First-principles data

When SiO2 [P3121] (α-quartz structure, in hydrostatic tension) is calculated with PBEsol, the σ_hyd (tensile, mean linear strain 16%) is 28.2 GPa, the σ_hyd (tensile, mean linear strain 17.3%) is 28.8 GPa, the σ_hyd (tensile, mean linear strain 18%) is 28.7 GPa, the σ_hyd (tensile, mean linear strain 18.5%) is 28.3 GPa, the σ_hyd (tensile, mean linear strain 19%) is 26.5 GPa and the σ_hyd (tensile, mean linear strain 19.5%) is 25.2 GPa.

When a regular Zn-O bond near the interface of amorphous SiO2 on amorphous InGaZnO4 (0.6 Å into the amorphous SiO2 from interface 1, total charge 0, reaction: Zn-O + HF → Zn-F + H-O) is calculated with HISS (remark: one path at one site in one model; an end point may not be fully relaxed; not checked against measurements), the forward activation energy is 1.25 eV, the reverse barrier is 0.16 eV and the reaction energy (negative = exothermic) is 1.09 eV.

When layered h-ZnO (constrained flat) with 25% Mg on the cation sublattice and the dopants successively filling adjacent c-planes (stress-free, Zn36Mg12O48 cell) is calculated with r²SCAN+rVV10 (remark: not checked against measurements), the ΔE relative to wurtzite is 56.8 meV per formula unit.

When gaseous GeMe2(OCH2CF3) (name: dimethyl(2,2,2-trifluoroethoxo)germanium) is calculated with ωB97M-V//ωB97X-D3(BJ) (remark: not checked against measurements), the AIE is 6.38 eV.

When Al in an interstitial position (Al_i) in ZnInGaO4 [R3m, #160] (with the pure elements as reservoirs) is calculated with HSE06 (remark: a lower state may be missing; the guest may have taken a host atom's site; not checked against measurements), the energy of defect formation with the Fermi level at the gap centre is -4.17 eV, the favoured charge state with the Fermi energy at the middle of the band gap is 3 e and the defect formation energy ΔH_D,q (q = +3, E_F = E_V) is -8.72 eV.

When O_i in a-In-Ga-Zn-O (In:Ga:Zn = 10:1:1) (at a site where it rests at charge 0 as a peroxide ion, with O bonded to In at 2.18 Å, In at 2.26 Å, and O bonded to In at 2.16 Å, In at 2.22 Å, Fermi level at the conduction band minimum, against ½O2) is calculated with r2SCAN (remark: a learned potential made the glass; not checked against measurements, and a related check on crystals missed; a single hole may be bound too weakly; one site in one model), the E_f (q = -1) is 0.59 eV.

When an isolated pair of neutral Cd and Re atoms (lowest electronic state found, relative to the separate atoms) is calculated with scalar-relativistic LDA (remark: not checked against measurements), the E_int at R = 0.4 Å is 7994.8 eV, the E_int at R = 0.45 Å is 5519.8 eV, the E_int at R = 0.5 Å is 3918.0 eV, the E_int at R = 0.6 Å is 2128.7 eV, the E_int at R = 0.7 Å is 1217.9 eV and the E_int at R = 0.8 Å is 711.3 eV.

When the reaction Zr(CF3COO)2* + F* + CF3COOH(g) → Zr(CF3COO)3* + HF(g) at a top Zr atom (originally bonded to 6 F) on beta-ZrF4 (100) (1.54 nm² cell) is calculated with ωB97M-V//r²SCAN+rVV10 (remark: not checked against measurements), the reaction energy for uptake of the ligand is -0.35 eV.

We ran RPBE//rev-vdW-DF2 on SiH(ads) on the mixed Ni–Si termination of NiSi(010) (unit cell edges b < a < c) (remark: the same calculation in rev-vdW-DF2 missed its lab check) and found that its E_f (vs. SiH4(g), H2(g)) is -0.57 eV.

When the reaction Al* + F* + HCl(g) → AlCl* + HF(g) at a top Al atom (originally bonded to 3 N and 3 F) on AlN(0001), with three F for every four top Al atoms (1.33 nm² cell) is calculated with ωB97M-V//r²SCAN+rVV10 (remark: not checked against measurements; the polar slab has an unscreened field), the reaction energy for uptake of the ligand is -0.07 eV.

When the aqueous cleavage of the Si-H bond of Si(SiH3)(CH3)(OH)-H (a cluster model of silicon with carbon) by HF2⁻ (3 further explicit waters, etchant at 1 mol/L, associative path) is calculated with DLPNO-CCSD(T)/CBS//B3LYP-D4 plus ωB97M-V/SMD solvation (remark: this method missed its lab check; the change with temperature is unreliable), the log10 of the reaction rate per bond in 1/s from the Eyring equation at 80 °C with 1 M etchant is 1.7.

We ran DD-PBE0 on HSE06 geometries on H in an interstitial position complexed with a P substitutional on Si (H_i–P_Si) in sinoite (Si2N2O) (charge +1, spin 1/2, about C1 symmetry, nucleus: Si with 1 O at 1.62 Å and 3 N at 1.72 to 1.74 Å, 2.82 Å from the atom with the most spin) (remark: this charge is never the stable one) and found that its Voronoi atomic spin population ρ is -0.001 electrons.